DFT results

Calculations on Ca4Ni3O10 (space group P2_1/c, monoclinic) with HSE06 yield a calculated least direct gap of 2.36 eV.

Calculations on K2NbO3Cl (space group I4mm) with r2SCAN yield a volume of 19.2 Å³ per atom.